Computed values

formula  system  theory  remark  local moment on the Cu atom (charge -1, in its PAW sphere) [μB]  local moment on the Cu atom (charge -2, in its PAW sphere) [μB]
rhombohedral BaTiO$_{3}$  point defect Cu$_\text{Ti}$  r2SCAN  the spin is unsure; this charge state isn't settled  0.92  0.67